When a surface Hf atom (bonded to 6 O, and to O of the adsorbate; 1.8 Å below the adsorbate-free surface's top heavy atom; one of 2 alike) beside reacted tBuCOOH (split into C5H9O2 (on Hf) and H (on O)) on monoclinic HfO<sub>2</sub>(-111) hydroxylated to 2.3 bridged and 2.3 terminal OH groups/nm² (coverage 0.76 per nm²) is calculated with HSE06 ΔSCF on r2SCAN+rVV10 geometries (remark: its lab check passed, but had no case like this; its calibration, in a metal, may not carry over; other products may be lower; less sure for a transition metal in a compound), the hafnium 4f7/2 ionisation energy referred to the adsorbate-free surface's vacuum level after calibration against a single measured line is 21.43 eV. When an isolated Ne⁰–Sb⁰ atom pair (lowest electronic state found, relative to the separate atoms) is calculated with scalar-relativistic MP2 (remark: not checked against measurements), the interatomic potential energy U(r) at r = 0.5 Å is 1002.5 eV, the interatomic potential energy U(r) at r = 0.6 Å is 570.7 eV, the interatomic potential energy U(r) at r = 0.7 Å is 348.4 eV, the interatomic potential energy U(r) at r = 0.8 Å is 223.7 eV, the interatomic potential energy U(r) at r = 0.9 Å is 143.8 eV and the interatomic potential energy U(r) at r = 1 Å is 90.27 eV. We ran r2SCAN+rVV10 on OH-covered anatase TiO<sub>2</sub>(001) with 4.7 nm⁻² on-top OH, after one-for-one Br-for-OH exchange of 4.7 OH nm⁻² (1.28 nm² cell) (remark: from a provisional projection) and found that its arithmetic mean of the Br-Ti ICOHP over added Br atoms bonded to 1 Ti is -4.18 eV and its ⟨ICOBI⟩(Br–Ti), added Br, CN_Ti = 1 is 1.03. When an In atom (bonded to 6 O at 2.07 to 2.35 Å) in non-crystalline In-Ga oxide of metal composition In:Ga = 3:1 (defect-free, quenched sample 1) is calculated with HSE06 on r2SCAN geometries (remark: such values missed their lab check, which had only other elements; a learned potential made the glass), the C_Q(¹¹⁵In) is 243 MHz. When Si on Ru's site at the coherent twin boundary on (10-12) in Ru [P63/mmc] is calculated with RPBE on r2SCAN geometries (remark: not checked against measurements; the reference site may not be converged), the segregation energy E<sub>seg</sub> at the fault-plane site with the smaller atomic volume, negative if segregation is favourable is -0.990 eV. When Ge<sub>4</sub>Ni<sub>4</sub>Sc<sub>3</sub> [Immm] (r2SCAN structure, axes a < b < c) is calculated with HSE06, the areal ballistic conductance for transport normal to the (111) plane is 0.314 ×10¹⁵ S/m². When one Ni atom on suspended single-layer 1H-MoSe<sub>2</sub> with two adjacent Se2 double vacancies, each an empty column (where it lands, in a periodic sheet of 77 atoms) is calculated with HSE06+rVV10 on r2SCAN+rVV10 geometries, the top filled electronic level, measured from the vacuum level on the side where the atom sits is -5.68 eV and the ε<sub>LUMO</sub> relative to E<sub>vac</sub> on the atom's side is -4.57 eV. When the gas-phase reaction Al(N(CH3)2)2I → Al(N(CH3)2)2 + I is calculated with r2SCAN-D4//PBE0-D3(BJ) (remark: not checked against measurements), the heat of reaction, ΔH, at 298 K is 345.8 kJ/mol. When the gas-phase dissociative electron attachment e⁻ + TiCl3(SMe) → TiCl3 + SMe⁻ is calculated with CCSD(T)//ωB97X-D3(BJ) (remark: not checked against measurements; some of this molecule's thresholds have a large triples correction), the thermochemical reaction threshold ΔE(0 K) is 1.07 eV. We ran harmonic transition-state theory on r2SCAN+rVV10//rev-vdW-DF2 on the H-transfer step from adsorbed SiH(CH<sub>3</sub>)<sub>2</sub> to the Ir(111) surface, SiH(CH<sub>3</sub>)<sub>2</sub>* → Si(CH<sub>3</sub>)<sub>2</sub>* + H* (remark: the same calculation in rev-vdW-DF2 missed its lab check on barriers; no saddle was found on the path) and found that its log10 of the rate constant of the forward reaction in s⁻¹ at 200 °C is 13.0, its log10 of the rate constant of the forward reaction in s⁻¹ at 300 °C is 13.1, its log10 of the rate constant of the forward reaction in s⁻¹ at 400 °C is 13.1 and its log10 of the reverse rate constant in s⁻¹ at 300 °C, per site at unit coverages is 1.7. When the Σ11 (113)[1-10] symmetric tilt grain boundary in bcc Mo is calculated with PBEsol + Landauer transport (remark: the same calculation in r2SCAN missed its lab check), the Sharvin-corrected specific resistance is 0.815 fΩ m², the 1 − T̄ (T̄ = mean electron transmission probability) is 50.6 % and the area-normalized Landauer conductance is 0.6213 ×10¹⁵ S/m². When a 6-atom Co cluster on monolayer WS2 (lowest form found, unreacted with the surface) is calculated with PBEsol (remark: the same calculation in r2SCAN+rVV10 missed its lab check; rests on an intact structure that is metastable against reacting with the surface), the binding energy per atom relative to isolated adatoms (positive = bound) is 0.71 eV, the ΔE for detaching one adatom to infinite separation on the surface is 1.34 eV, the formation energy per metal atom (reference: bulk metal) is 1.94 eV, the per-atom atomisation energy of the adsorbed cluster into gas-phase atoms, leaving the clean slab is 3.88 eV, the fragmentation energy into adsorbed clusters of 4 and 2 atoms is 1.23 eV and the fragmentation energy into adsorbed clusters of 3 and 3 atoms is 1.00 eV. When gaseous As(tBu) (name: (tert-butyl)arsenic) is calculated with ωB97M-V//ωB97X-D3(BJ), the energy change of the cation on relaxation from the neutral geometry (with rearrangement) is -0.59 eV and the anion relaxation energy (E<sub>relaxed</sub> − E<sub>neutral</sub> geometry) is -0.05 eV. We ran r²SCAN on an In atom (neighbours O at 2.07, 2.07, 2.16, 2.22 and 2.35 Å; nearest metal Zn at 3.16 Å; 4.99 Å from the defect) at an O vacancy (charge +1; the missing O was bonded to 2 In and 2 Zn; nearest metals Zn at 1.8 Å, In at 2.1 Å, Zn at 2.2 Å, In at 2.9 Å and Zn at 3.0 Å) in non-crystalline In-Zn oxide of metal composition In:Zn = 1:3 (remark: not checked against measurements; a learned potential made the glass; it may ionize in a larger cell; this method's Ga and In couplings were 30 to 70% too small in two measured radicals; the isotropic part lacks core polarization; this form is never the stable one in HSE06) and found that its ¹¹⁵In Fermi contact hyperfine coupling is 37.5 MHz, its smallest-magnitude principal value of the ¹¹⁵In hyperfine tensor is 35.1 MHz, its middle eigenvalue of the In-115 hyperfine matrix (ordered by magnitude) is 35.5 MHz and its ¹¹⁵In hyperfine coupling tensor principal component (largest in magnitude) is 42.0 MHz. We ran RPBE//r2SCAN+rVV10 on the reaction aniline → C6H6N* + H* (by C-H scission) on clean (111) surface of platinum (1.07 nm² cell) (remark: r2SCAN+rVV10 missed its lab check on barriers; its electronic state is in doubt) and found that its activation barrier from the adsorbed state is 1.60 eV and its E<sub>TS</sub> relative to the separated reactants is 1.41 eV. When the net deposition reaction MoF<sub>5</sub> (g) + 13⁄12 Si<sub>3</sub>H<sub>8</sub> (g) -> MoSi<sub>2</sub> (s) + 5⁄4 SiF<sub>4</sub> (g) + 13⁄3 H<sub>2</sub> (g) is calculated with rev-vdW-DF2 (remark: this method missed its lab check, putting depositions too far uphill), the electronic energy change of the reaction, ΔE is -7.80 eV, the reaction free energy ΔG(T = 200 °C, p<sub>i</sub> = 1 bar for each gas) is -9.20 eV, the reaction free energy ΔG(T = 300 °C, p<sub>i</sub> = 1 bar for each gas) is -9.46 eV and the reaction free energy ΔG(T = 400 °C, p<sub>i</sub> = 1 bar for each gas) is -9.72 eV. We ran rev-vdW-DF2 on subsurface interstitial O under the Si-terminated NbSi2(10-12) surface (1.0 O atoms/nm², most stable site up to 2.15 Å deep) and found that its maximum host-atom displacement Δr<sub>max</sub> is 1.13 Å and its host strain energy E<sub>strain</sub> is 1.47 eV. We ran PBE0-D3(BJ)/SMD//B3LYP-D4 with no outer waters and a literature proton hydration energy on the loss of H⁺ from [VO(H<sub>2</sub>O)<sub>5</sub>]²⁺ to form [VO(OH)(H<sub>2</sub>O)<sub>4</sub>]⁺ in aqueous solution (remark: the same calculation in ωB97M-V/SMD missed its lab check; the method's mean absolute error on like measurements is 4.1 log units) and found that its pK_a at 25 °C is 0.7. We ran r2SCAN+rVV10 on Zn+Zr co-substituted GaN in the zinc blende structure (cation site fractions: Zn 25%, Zr 25%) (stress-free, one quasi-random Ga24Zn12Zr12N48 cell) and found that its effective coordination of N atoms is 3.9 and its average bond length of N is 2.002 Å. We ran B3LYP-D4/C-PCM with no outer waters on [Ir(H<sub>2</sub>O)<sub>6</sub>]3+ in water (octahedral, singlet) and found that its length of the O–H bond to the most positive H atom is 0.976 Å, its zero-point vibrational energy (ZPVE) is 412.2 kJ/mol, its harmonic wavenumber of the Ir–ligand breathing mode (symmetric stretch) is 523 cm-1 and its coordination number of Ir is 6. When the gas-phase reaction Al(MeCp)(CH3)2 → Al(MeCp) + C2H6 is calculated with ωB97M-V//PBE0-D3(BJ) in PySCF (remark: not checked against measurements), the heat of reaction, ΔH, at 298 K is 51.5 kJ/mol. We ran a collision-limit estimate on ωB97M-V//PBE0-D3(BJ) on the gas-phase reaction Si(nBu)Cl3 → SiCl3 + nBu (remark: not checked against measurements) and found that its log10(k∞,max/s⁻¹) at 200 °C is -22.5, its log10(k∞,max/s⁻¹) at 300 °C is -15.0 and its log10(k∞,max/s⁻¹) at 400 °C is -9.7. When an Al atom (in C3H9Al, which has no bond to the surface; bonded to 3 C) of the adsorbed product of the step O-SiMe3* + Al2Me6 → O-Al2Me5* + SiMe4 (earlier: SiMe3(NMe2) binds at O-H and loses NMe2 as HNMe2) on hydroxyl-covered (0001) face of alpha-Al<sub>2</sub>O<sub>3</sub> bearing 15.3 bridged OH groups per square nanometre (coverage 0.73 per nm²) is calculated with r2SCAN ΔSCF on r2SCAN+rVV10 geometries (remark: not checked against measurements; the product may have lower forms), the core-level Al 2p3/2 binding-energy shift (relative to Al bonded to 4 C in gaseous Al2Me6) is -1.72 eV, the initial-state part of the Al 2p3/2 shift (relative to Al bonded to 4 C in gaseous Al2Me6) is -1.07 eV and the final-state (screening) part of the Al 2p3/2 shift (relative to Al bonded to 4 C in gaseous Al2Me6) is -0.65 eV. We ran PBEsol on r2SCAN geometries on the I1 stacking fault on (0001) in GaAs (gallium arsenide) [P6<sub>3</sub>mc] (remark: not checked against measurements) and found that its fault energy per unit area is -27.2 mJ/m². We ran scalar-relativistic ωB97M-V on an isolated P⁰–W⁰ atom pair (lowest electronic state found, relative to the separate atoms) (remark: not checked against measurements) and found that its interatomic potential energy U(r) at r = 0.25 Å is 10303.0 eV, its interatomic potential energy U(r) at r = 0.3 Å is 6556.9 eV, its interatomic potential energy U(r) at r = 0.35 Å is 4388.1 eV, its interatomic potential energy U(r) at r = 0.4 Å is 3048.4 eV, its interatomic potential energy U(r) at r = 0.45 Å is 2162.4 eV and its interatomic potential energy U(r) at r = 0.5 Å is 1553.9 eV. We ran r2SCAN+rVV10 on the band of the Ge-H stretch of GeH bonded to three Ge (one mode per cell) at the reacting site before the step SiH3CH3(g) → SiH2CH3* + H* (at two bonded surface atoms (bare Ge and bare Ge)) on otherwise H-covered Ge(110) (1.4 nm² cell) and found that its harmonic vibrational frequency is 2020 cm-1, its anharmonic wavenumber ν̃_anh (Morse approximation) is 1939 cm-1 and its harmonic freq. (deuterated, H → D) is 1438 cm-1. When the splitting of the germanium–hydrogen bond of Ge(GeH<sub>3</sub>)<sub>2</sub>(SiH<sub>3</sub>)–H (a cluster mimicking SiGe) by HF dissolved in water (3 further explicit waters, etchant at 1 mol/L, direct path with no adduct) is calculated with ωB97M-V/SMD//B3LYP-D4 (remark: this method missed its lab check), the reactant complex (RC) electronic energy relative to infinitely separated reactants is -24.8 kJ/mol, the electronic energy of the transition state relative to the separated reactants (Ge-F forms, Ge-H breaks and H transfer) is 107.4 kJ/mol and the electronic energy change from the isolated reactants to the product complex is -3.9 kJ/mol. When the reaction Si-H* + SiH4 → Si-SiH3* + H2 on (110)-oriented silicon terminated with one hydrogen per topmost surface atom (1.25 nm² cell) is calculated with ωB97M-V//r2SCAN+rVV10 (remark: r2SCAN+rVV10 missed its lab check on barriers; a lower path may exist), the activation barrier from the adsorbed state is 2.94 eV and the E<sub>TS</sub> relative to the separated reactants is 2.75 eV. We ran r2SCAN + Boltzmann transport with a constant mean free path on CuNb<sub>4</sub>Si [P4/mcc] (r2SCAN structure) (remark: not checked against measurements) and found that its transverse orbital magnetoresistance ratio averaged over three axes for field times mean free path of 100 T nm is 3.6 %, its transverse orbital magnetoresistance ratio averaged over three axes for field times mean free path of 1000 T nm is 62 %, its orbital magnetoresistance with field parallel to current (average of three axes, B times mean free path = 100 T nm) is 1.2 % and its orbital magnetoresistance with field parallel to current (average of three axes, B times mean free path = 1000 T nm) is 18 %. When a Ru atom occupying a Ga lattice site (Ru<sub>Ga</sub>) in wurtzite gallium nitride [P6<sub>3</sub>mc] (charge +1, no free-carrier scattering, 1e20 defects/cm³) is calculated with PBEsol (partly with r2SCAN force constants) + T-matrix and Boltzmann transport (remark: the same calculation in r2SCAN missed its lab check on dopants that give free carriers; the defect's scattering is probably a little low; from a small supercell, whose images affect the defect strongly), the mean phonon-defect scattering rate τ⁻¹ at 1 THz from the force-constant perturbation V<sub>K</sub> alone is 0.024 ns⁻¹, the mean phonon-defect scattering rate τ⁻¹ at 1.5 THz from the force-constant perturbation V<sub>K</sub> alone is 0.14 ns⁻¹, the mean phonon-defect scattering rate τ⁻¹ at 2 THz from the force-constant perturbation V<sub>K</sub> alone is 0.56 ns⁻¹, the mean phonon-defect scattering rate τ⁻¹ at 3 THz from the force-constant perturbation V<sub>K</sub> alone is 8.7 ns⁻¹, the mean phonon-defect scattering rate τ⁻¹ at 4 THz from the force-constant perturbation V<sub>K</sub> alone is 59 ns⁻¹ and the mean phonon-defect scattering rate τ⁻¹ at 6 THz from the force-constant perturbation V<sub>K</sub> alone is 31 ns⁻¹. We ran PBEsol ΔSCF on r2SCAN+rVV10 geometries on a surface C atom (bonded to 4 H; 2.3 Å below the adsorbate-free surface's top heavy atom) beside reacted atomic H (turned into CH4 (with CH3 from the slab, with no bond to the surface)) on CH<sub>3</sub>-terminated amorphous SiO<sub>2</sub> (4.1 Si-CH<sub>3</sub> nm⁻²) (coverage 0.69 per nm²) (remark: its lab check passed, but had no case like this; one small patch, and a learned potential made the glass; other products may be lower) and found that its carbon 1s ionisation energy referred to the adsorbate-free surface's vacuum level after calibration against a single measured line is 288.94 eV. We ran CCSD(T)//ωB97X-D3(BJ) on the gas-phase dissociative ionization e⁻ + SnMe2(OH)2 → SnMe2(OH)⁺ + OH + 2 e⁻ (remark: not checked against measurements) and found that its thermochemical reaction threshold ΔE(0 K) is 10.79 eV.